Ba2NiN2 (I4/mmm), (001) surface, 12.6 Å film by BEEF-vdW -> work function 2.2 eV
ZrTi6Ge4 (#166), (0001) slab, d_slab = 7.0 Å by vdW-DF2 -> work function 4.8 eV